Computed values

Within r2SCAN, Ti₂AgC (No. 166) is found to have a single-crystal elastic constant C11 of 285 GPa, a single-crystal elastic constant C12 of 74.4 GPa, a single-crystal elastic constant C13 of 60.4 GPa, a single-crystal elastic constant C33 of 233 GPa, a single-crystal elastic constant C44 of 51.5 GPa and a single-crystal elastic constant C14 of 24.3 GPa.
C₈H₆Br₂O₄ (No. 14) was studied in r2SCAN+rVV10, where its single-crystal elastic constant C46 equals -3.4 GPa.
Within r2SCAN, Ba₃HfIr₂O₉ (No. 194) is found to have a single-crystal elastic constant C11 of 253 GPa, a single-crystal elastic constant C12 of 93.4 GPa, a single-crystal elastic constant C13 of 104 GPa, a single-crystal elastic constant C33 of 295 GPa and a single-crystal elastic constant C44 of 66.9 GPa.
Within r2SCAN, BaSiB₂Se₆ (No. 1) is found to have a single-crystal elastic constant C24 of 3.3 GPa, a single-crystal elastic constant C25 of 1.8 GPa, a single-crystal elastic constant C26 of 3.1 GPa, a single-crystal elastic constant C34 of 4.3 GPa, a single-crystal elastic constant C35 of -5.5 GPa and a single-crystal elastic constant C36 of 2.2 GPa.
Within r2SCAN, Ni2IrZn6 (P-3m1) (remark: elastically unstable) is found to have a single-crystal elastic constant C11 of 248 GPa, a single-crystal elastic constant C12 of 122 GPa, a single-crystal elastic constant C13 of 83.9 GPa, a single-crystal elastic constant C33 of 249 GPa, a single-crystal elastic constant C44 of 21.9 GPa and a single-crystal elastic constant C14 of 54.2 GPa.
Within r2SCAN+rVV10, C18H22N4O6 (P-1) is found to have a single-crystal elastic constant C24 of -9.1 GPa, a single-crystal elastic constant C25 of 2.3 GPa, a single-crystal elastic constant C26 of -4.1 GPa, a single-crystal elastic constant C34 of -7.7 GPa, a single-crystal elastic constant C35 of -4.4 GPa and a single-crystal elastic constant C36 of -1.0 GPa.
Within r2SCAN, Mn₃Ni₄Sn (No. 166) is found to have a single-crystal elastic constant C11 of 272 GPa, a single-crystal elastic constant C12 of 103 GPa, a single-crystal elastic constant C13 of 86.4 GPa, a single-crystal elastic constant C33 of 258 GPa, a single-crystal elastic constant C44 of 47.6 GPa and a single-crystal elastic constant C14 of -45.0 GPa.
Within r2SCAN, NH4CsF2 (Pnma) is found to have a single-crystal elastic constant C11 of 24.3 GPa, a single-crystal elastic constant C12 of 11.6 GPa, a single-crystal elastic constant C13 of 11.2 GPa, a single-crystal elastic constant C22 of 36.5 GPa, a single-crystal elastic constant C23 of 14.5 GPa and a single-crystal elastic constant C33 of 29.2 GPa.
Within r2SCAN, VAu₂Zn (No. 123) is found to have a single-crystal elastic constant C11 of 172 GPa, a single-crystal elastic constant C12 of 116 GPa, a single-crystal elastic constant C13 of 122 GPa, a single-crystal elastic constant C33 of 186 GPa, a single-crystal elastic constant C44 of 74.5 GPa and a single-crystal elastic constant C66 of 57.9 GPa.
Within r2SCAN, Ca4MnN4 (P-1) is found to have a single-crystal elastic constant C24 of 16.9 GPa, a single-crystal elastic constant C25 of 16.2 GPa, a single-crystal elastic constant C26 of 3.0 GPa, a single-crystal elastic constant C34 of 5.5 GPa, a single-crystal elastic constant C35 of -19.0 GPa and a single-crystal elastic constant C36 of -8.9 GPa.
K2Ni(NO3)4 (Cc) was studied in r2SCAN+U, where its single-crystal elastic constant C46 equals 0.1 GPa.
Within r2SCAN, Sr₄Pt₃Zn (No. 25) is found to have a single-crystal elastic constant C11 of 67.0 GPa, a single-crystal elastic constant C12 of 30.9 GPa, a single-crystal elastic constant C13 of 32.7 GPa, a single-crystal elastic constant C22 of 75.5 GPa, a single-crystal elastic constant C23 of 36.3 GPa and a single-crystal elastic constant C33 of 68.9 GPa.